DFT results

TaPd₅Zn₄ [P4/mmm] was studied in PBEsol, where its cell volume per atom equals 14.1 A^3/atom. Within PBEsol+DMFT, CoAuCuBi₃ [P-3m1] (-0.8% biaxial strain in the (11-20) plane) is found to have a largest local d moment surviving at long times in the paramagnet of 0.351 μ_B, a maximum equal-time d-shell moment of 1.420 μ_B and a quasiparticle mass enhancement 1/Z of 1.370. CaCuBi [P63/mmc] was studied in HSE06 (remark: doubtful: the gap is so narrow that the bands may be crossed or inverted), where its theoretical minimum direct band gap equals 0.466 eV. Within r²SCAN-L, TiTa₂Si₂ [P4/mbm] is found to have a cell volume per atom of 15.4 A^3/atom. Within PBEsol, FeTl2 [I41/amd] is found to have a cell volume per atom of 22.7 A^3/atom. PbSnO₃ [R3c] was studied in DSH, where its median energy of optical excitations equals 8.633 eV. Within PBEsol, Sn₂Zn₃Se₂Te₃ [C2/m] is found to have a N(E) within ~0.2 eV of E_F of 0.232 states/eV per atom. CoV [Pm-3m] (-1% uniaxial strain along [110]) was studied in PBEsol, where its N(E) within ~0.2 eV of E_F equals 1.091 states/eV per atom, its mean magnitude of the group velocity on the Fermi surface equals 2.559 10⁵ m/s, its spin polarization ratio near the Fermi energy equals 66.06 %, its maximum local spin moment equals 1.171 μ_B, its magnetocrystalline anisotropy energy (positive for an easy axis) equals -0.001 meV atom⁻¹ and its E_MCA/V (easy axis positive) equals -0.020 MJ/m³. Sr2ScO3F [P4/nmm] was studied in PBEsol, where its theoretical minimum direct band gap equals 3.876 eV. Within LDA, C₆H₈O₄ [P1] (at 1 GPa) is found to have an orientationally averaged effective hole mass (harmonic average) of 3.986 mₑ. Within SG4, Zr₂Nb₂Ge₃ [C2/m] is found to have a theoretical bandgap energy of 0.00 eV. Within PBEsol, Ta₃NbRu₃Co [Amm2] (+1.5% shear strain between [100] and [001]) (remark: doubtful: the average over energy may be far from the value at the Fermi level itself, and can even change the other way) is found to have a N(E) within ~0.2 eV of E_F of 0.926 states/eV per atom. Within HSE06, CeRuBiO [P4/nmm] is found to have a N(E) within ~0.2 eV of E_F of 0.218 states/eV per atom, a spin polarization ratio near the Fermi energy of -4.96 % and a maximum local spin moment of 0.930 μ_B. Within PBEsol, LaAgO₃ [Pm-3m] is found to have a cell volume per atom of 13.1 A^3/atom. CaTiPb₂O₆ [P4mm] was studied in PBEsol, where its electron effective mass equals 0.39 mₑ. NbMo₈ [I4/mmm] (+1% biaxial strain in the (001) plane) was studied in r2SCAN, where its cell volume per atom equals 16.1 A^3/atom. Within rVV10, ZrTeFI [P1] is found to have an electron effective mass of 0.52 mₑ. Within PBEsol, La2AsSb [Fd-3m] is found to have a cell volume per atom of 30.9 A^3/atom. Within HSE06, KAgCl3 [R-3c] (+0.8% biaxial strain in the (0001) plane) (remark: doubtful: the run may have ended in a false, metastable or unconverged electronic or spin state) is found to have a N(E) within ~0.2 eV of E_F of 0.225 states/eV per atom. Within LDA (VWN), NiAl2 [C2/m] (+1.5% biaxial strain in the (100) plane) is found to have a N(E) within ~0.2 eV of E_F of 0.412 states/eV per atom. Within PBEsol, KInAs [C2/m] (remark: doubtful) is found to have a static dielectric constant κ of 15.0. Within optB86b-vdW, Ta₄Ga₃Al [Pmm2] is found to have a theoretical bandgap energy of 0.00 eV. NbMoB₂ [Amm2] was studied in PBEsol, where its E_f equals -0.71 eV per atom. CdZn₇O₈ [P3m1] was studied in MS0 (remark: doubtful: it includes the strain energy of another functional's geometry), where its E_f equals -1.43 eV per atom.